DFT results

Formula  Symmetry  Method  Formation energy [eV per atom]
Ga2MnS3Te  P1  DFT-r2SCAN  -0.78
Cl6CrTiTl  C2/c  r2SCAN+U+rVV10  -1.54
Br8InMnPb2  P2/m  r2SCAN+U+rVV10  -0.98
Fr2TaPo3O12  R-3m  DFT-r2SCAN  -1.45